atomic H adsorbed on α-quartz SiO2(0001) with 9.7 F per nm², surface coverage 0.70 /nm² / HSE06-D3//r²SCAN+rVV10 (remark: not checked against measurements) / electronic adsorption energy ΔE_ads, exothermic negative -0.02 eV / E_ads (vs. ½ H₂) 2.24 eV
SiCl4 adsorbed on amorphous Al2O3 with 7.2 F per nm², coverage 0.90 per nm², intact / RPA+rSE@PBEsol//r²SCAN+rVV10 (remark: not checked against measurements; one small patch, and a learned potential made the glass; the surface is metastable, as it has a lower form) / electronic adsorption energy ΔE_ads, exothermic negative -0.55 eV